DFT results

[detailed balance with unit sticking on r²SCAN+rVV10//rev-vdW-DF2] AlHCl2 adsorbed on Al-terminated NiAl(100) (remark: the same calculation in rev-vdW-DF2 missed its lab check on binding energies): log10(kd/s⁻¹) for desorption at 200 °C = -11.8, log10(kd/s⁻¹) for desorption at 300 °C = -6.8, log10(kd/s⁻¹) for desorption at 400 °C = -3.4
[detailed balance with unit sticking on optB88-vdW//rev-vdW-DF2] Al(C2H5)I2 adsorbed on Al/Cu-terminated η2-CuAl(001) (axes b < c < a) (remark: the same calculation in rev-vdW-DF2 missed its lab check on binding energies): log10(kd/s⁻¹) for desorption at 200 °C = -7.1, log10(kd/s⁻¹) for desorption at 300 °C = -2.8, log10(kd/s⁻¹) for desorption at 400 °C = 0.2